Simulation summary

Task: estimate the DFT-HSE06 result for Ba at the In position in cubic Al₃InP₄ (P-43m) (atomically ordered alloy) (remark: this charge state isn't settled).
Answer: r_min(Ba–P), charge state q = +2 2.95 Å and off-center displacement of Ba (charge state +2) 0.87 Å